Simulation summary

crystal  symmetry  case  method  total magnetic moment per atom [μB/atom]
LiVF3  R-3  under biaxial strain of -0.5% in the (0001) plane  WC  0.00